Simulation summary

HSE06 gives a Fe substitutional on Sn in tetragonal rutile SnO2 (charge +1, spin 3/2, about D2h symmetry, nucleus: Sn with 6 O at 2.05 to 2.15 Å, 3.72 Å from the atom with the most spin, mean of 4 alike) (remark: the ground state is unsure; the isotropic part lacks core polarization) an isotropic ¹¹⁹Sn hyperfine coupling a of -31.5 MHz and an axial ¹¹⁹Sn hyperfine coupling b (A∥ = a + 2b) of -0.77 MHz.